compound & case & method & remark & ¹³C Fermi contact term a [MHz] & anisotropic ¹³C HFC A_aniso (A∥ = A_iso + 2A_aniso) [MHz] \\
\hline
4H-SiC & V_Si–N_C, 4H polytype, charge 0, spin 3/2, on the hexagonal site of C and the quasi-cubic site of Si, about Cs symmetry, nucleus: C with 4 Si at 1.88 to 1.91 Å, 2.92 Å from the atom with the most spin, mean of 2 alike & r²SCAN on HSE06 geometries & a state with opposed spins is lower; not HSE06's ground state; in a test radical the isotropic part was over 25% off the all-electron value & 7.89 & 1.71 \\